First-principles data

Formula; Symmetry; Case; Method; Mean lattice thermal conductivity at 300 K by the Boltzmann equation in a learned potential [W/(m K)]; Lattice thermal conductivity in its best direction at 300 K by the Boltzmann equation in a learned potential [W/(m K)]; Lattice thermal conductivity in its worst direction at 300 K by the Boltzmann equation in a learned potential [W/(m K)]; Ratio of the best direction's lattice thermal conductivity to the worst's at 300 K by the Boltzmann equation in a learned potential; Mean lattice thermal conductivity with one isotope of each element at 300 K by the Boltzmann equation in a learned potential [W/(m K)]; Mean width of the phonons, as a share of their frequency, at 300 K by the Boltzmann equation in a learned potential [%]
BaMg2Bi2; P-3m1, #164; temperature: 300; Boltzmann equation in PET-MAD, on a structure that the potential relaxed and DFT didn't; 4.96; 5.00; 4.93; 1.01; 5.00; 0.9